Computed values

r2SCAN meta-GGA run on In5S4Se2 in No. 166 finished: bulk elastic modulus = 34 GPa
r2SCAN meta-GGA run on CuNi2Sr2 in No. 164 finished: bulk elastic modulus = 38 GPa
GW (G0W0@r²SCAN) run on BMgP3Si in No. 9 finished: calculated E_g = 2.33 eV
r2SCAN meta-GGA run on Si4B3O11N in P-6 finished: bulk elastic modulus = 42 GPa
r2SCAN meta-GGA run on Al2Hf5Mo in No. 166 finished: atomic volume = 19.5 Å3/atom
r2SCAN meta-GGA run on CoLi5N4 in No. 83 finished: largest atomic magnetic moment = 0.91 μB, volume magnetization μ_0M = 0.00 T, magnitude of the spin polarization at the Fermi level = 0.00 %, energy gain of the FM state over the most stable alternative spin configuration = -27 meV per magnetic atom
r²SCAN+rVV10 run on AgBr6CuHgZn in No. 5 finished: crystallographic density D_x = 5.38 g/cm³, E_hull (compound itself excluded from the hull) = 46 meV per atom, energy of cohesion = 2.44 eV per atom
HSE06 hybrid DFT run on Ga3N5SnZn in No. 4 finished: calculated direct band gap = 2.23 eV
r2SCAN meta-GGA run on NaSe4Y3 in No. 221 finished: crystallographic density D_x = 5.24 g/cm³, E_hull (compound itself excluded from the hull) = 4 meV per atom, energy of cohesion = 4.95 eV per atom, electronic density of states at the Fermi level N(E_F) = 0.24 per eV per atom
HSE06+D3 run on As4O6S6 in No. 166 finished: atomic volume = 19.0 Å3/atom
r²SCAN+rVV10 run on IrS2SbZn in No. 29 finished: heat of formation = -0.69 eV per atom
r²SCAN+rVV10 run on CsSbSn in No. 186 finished: modulus of rigidity (G) = 14 GPa, Young's modulus E = 36 GPa